{"formula": "trigonal Hf₂TaSe₃Te₃", "sg": "P3m1", "case": "-1.5% (0001) biaxial strain", "xc": "r²SCAN+D3(BJ)", "remark": "without LO-TO splitting", "highest zone-center phonon frequency [cm-1]": 236}
{"formula": "tetragonal GeS₂ (germanium disulfide)", "sg": "I4̄2d", "case": "+2.4% (110) biaxial strain", "xc": "PBEsol", "remark": "without LO-TO splitting", "highest zone-center phonon frequency [cm-1]": 390}
{"formula": "tetragonal Na₂MnSnS₄", "sg": "I4̄", "observed": "NaSn0.5Mn0.5S2 (alloy, trigonal, R-3m): band gap = 0.7 eV", "xc": "HSE12", "theoretical band gap [eV]": 3.17}
{"formula": "monoclinic In₄AlAs₂NSb₂", "sg": "Cm", "xc": "HSE06", "density of states within about 0.4 eV of the Fermi level [states/eV per atom]": 0.055}